First-principles data

1. monoclinic Cu2YO4 (C2/c, No. 15): r2SCAN meta-GGA bulk modulus K 175 GPa
2. ScCr2Si2 (I4/mmm), double counting: fixed, bands: pbesol, kelvin: 600: PBEsol+DMFT at 600 K with a fixed double counting magnetic-ion PDOS normalized to the total DOS at the poorer DMFT gap edge (0 when the gap is absent or determined by a wide band) 0.00 %
3. triclinic Hf7SiO16 (P1, No. 1): r2SCAN meta-GGA crystal density 9.46 g/cc, E_hull (compound itself excluded from the hull) 96 meV atom⁻¹, cohesive energy per atom 7.56 eV per atom
4. Tl6Ba6Hf4IrTa7O36 (P-3m1): r2SCAN meta-GGA shear modulus G 104 GPa, Young's modulus E 263 GPa
5. BaTi2O4 (Pnma): r2SCAN+U highest magnetic moment on any atom 0.68 μB, saturation magnetization 0.00 T, E(lowest non-FM order) − E(FM) -25 meV per magnetic atom
6. orthorhombic HfAl2Se5 (Pnma, No. 62): r2SCAN+rVV10 formation enthalpy -1.1 eV per atom
7. trigonal RhOSe (P-3m1, No. 164): r2SCAN+rVV10 net magnetization 0.0 μB per atom
8. hexagonal Ni4CoLa (P6/mmm, No. 191), double counting: fixed, kelvin: 600: PBEsol+DMFT at 600 K with a fixed double counting, paramagnetic PM-state E_gap (DMFT) 0.0 eV, DFT+DMFT mass enhancement factor 2.30, Sommerfeld coefficient γ per formula unit from DMFT 71.5 mJ/(mol K²), max. long-lived local moment mz (DMFT, PM phase) 1.00 μB, largest equal-time local moment ⟨m_z²⟩^(1/2) from dynamical mean-field theory (DMFT) 1.63 μB
9. monoclinic Ga2Sn2O8N2 (P21, No. 4): r2SCAN+rVV10 theoretical VBM–CBM gap 2.5 eV
10. hexagonal AlGa5As6 (P63cm, No. 185): HSE06 hybrid DFT theoretical minimum vertical gap between the valence and conduction bands 1.51 eV
11. orthorhombic WTeO6 (Imma, No. 74): r2SCAN meta-GGA formation enthalpy -1.6 eV per atom
12. orthorhombic Fe5MnB3 (Cmcm, No. 63): r2SCAN meta-GGA formation enthalpy -0.2 eV per atom
13. monoclinic BeBH4 (C2/m, No. 12): r2SCAN meta-GGA formation enthalpy -0.1 eV per atom
14. tetragonal PtBaI4 (I4/mcm, No. 140): r2SCAN meta-GGA shear modulus G 8 GPa, Young's modulus E 20 GPa
15. monoclinic SnZn2Zr2 (Cm, No. 8): r2SCAN meta-GGA (remark: the magnetic order is undecided) highest magnetic moment on any atom 0.12 μB, saturation magnetization 0.00 T, abs(P(EF)) 2 %, E(lowest non-FM order) − E(FM) 1 meV per magnetic atom
16. tetragonal Ga2PdSe4 (I-42d, No. 122): r2SCAN+rVV10 formation enthalpy -0.5 eV per atom